Task: estimate the HSE12s result for ScAu₆Zn (space group Cm, monoclinic).
Answer: N(E) within ~0.4 eV of EF 0.346 states/eV per atom

Q: What does vdW-DF give for ordered Tl₂Se₂.₅Te₀.₅ (space group I4/m, tetragonal) (at 2 GPa)?
A: The N(E) within ~0.2 eV of EF is 0.534 states/eV per atom.

Q: What does PET-MAD-S 1.6+D3(BJ) (machine-learned potential) give for BaLaTe₂F (space group P4/nmm, tetragonal) (remark: without LO-TO splitting)?
A: The highest phonon wavenumber at q = 0 (without LO–TO splitting) is 269 cm^-1.

Q: What does vdW-DF3-opt1 give for HfNi₄Zn₂Ge (space group P4/mmm, tetragonal)?
A: The N(E) within ~0.2 eV of EF is 0.561 states/eV per atom.